{"compound": "H-terminated Si(111) with one H per top-layer Si atom", "system": "etch step (*Si)2SiF2 + HF(g) + H2O(g) → (*Si)SiF3 + *SiH + H2O(g) (HF breaking the Si-Si back bond, with H2O as the proton's relay; once the site has reacted with 1 HF), periodic surface cell, 1.15 nm² in area", "method": "r²SCAN+rVV10", "remark": "not checked against measurements", "pre-reaction coadsorption energy of both molecules, negative when bound [eV]": -0.78, "net reaction energy including product desorption, relative to the separated reactants [eV]": -1.24, "E(adsorbed products) − E(separated reactants) [eV]": -1.47, "E_des(product) [eV]": 0.24}
{"compound": "hydroxylated α-cristobalite SiO2(101) with 4.9 single silanols per nm²", "system": "reaction O-H* + SiMe3Cl + H2O → O-SiMe3* + HCl + H2O (first ligand exchange), slab model with a 1.63 nm² lateral cell", "method": "r²SCAN+rVV10", "remark": "not checked against measurements", "E_ads of both co-adsorbed molecules before reaction (negative if bound) [eV]": -1.30, "overall reaction energy, from separated reactants to separated products [eV]": -0.22, "reaction energy ΔE, separated reactants → separated products, at the most favorable site found [eV]": -0.30, "reaction energy excluding product desorption (separated reactants to adsorbed products) [eV]": -1.13, "energy change on desorption of both gaseous reaction products [eV]": 0.90}